| Formula | Case | Theory | Remark | E$_{elec}$(products) − E$_{elec}$(reactants) [eV] | ΔG at 200 °C with each gas at 1 bar [eV] | ΔG at 300 °C with each gas at 1 bar [eV] | ΔG at 400 °C with each gas at 1 bar [eV] |
|---|---|---|---|---|---|---|---|
| reaction Cu(dmap)2(g) + 4 [AlH(CH3)2]2(g) → CuAl2(s) + 2 Al(dmap)(CH3)2(g) + 4 Al(CH3)3(g) + 4 H2(g) | dmap: 1-dimethylamino-2-propoxide | r2SCAN+rVV10//rev-vdW-DF2 | this method missed its lab check, putting depositions too far uphill | -2.40 | -5.82 | -6.47 | -7.14 |
| reaction Ru(CH2CHCHCH2)(CO)3(g) + 11/2 O2(g) → Ru(s) + 4 CO2(g) + 3 CO(g) + 3 H2O(g) | - | r2SCAN+rVV10//rev-vdW-DF2 | this method missed its lab check, putting depositions too far uphill | -20.35 | -22.59 | -23.05 | -23.52 |
| reaction Co(CH2CHCH2)(CO)3(g) + 2 SiH3CH3(g) → CoSi2(s) + 3/2 C2H4(g) + C2H2(g) + 3 CO(g) + 9/2 H2(g) | - | RPBE//rev-vdW-DF2 | this method missed its lab check, putting depositions too far uphill | 4.81 | -0.08 | -0.95 | -1.83 |
| the reaction 2 MoOF4(g) + 2 NH3(g) → Mo(s) + MoO2F2(g) + N2(g) + 6 HF(g) | - | rev-vdW-DF2 | this method missed its lab check, putting depositions too far uphill | 3.77 | 0.90 | 0.35 | -0.20 |